{"formula": "CGe4", "sg": "C2/m, no. 12", "xc": "r²SCAN", "mean distance from the C site to its 4 nearest neighbours [Å]": 2.074}
{"formula": "C5Si3", "sg": "Cm, no. 8", "xc": "r²SCAN", "mean distance from the C site to its 4 nearest neighbours [Å]": 1.789}